An ordered monolayer of the phosphonic acid C2H7O3P (R-PO(OH)2 → RPO3H* + H*, R = ethyl, H* on a surface anion) on clean rutile SnO₂ (110) surface was studied in optB88-vdW on rev-vdW-DF2 geometries (remark: not checked against measurements; sensitive to the slab's thickness; a small difference, which magnifies errors; at one density or more, a proton has passed between the heads, so the equation gives their average form; at one density or more, protons moved, so the layer isn't quite the equation's product), where its differential reaction energy per molecule from 2.33 to 3.11 molecules/nm² (negative = favorable) equals -2.2 eV.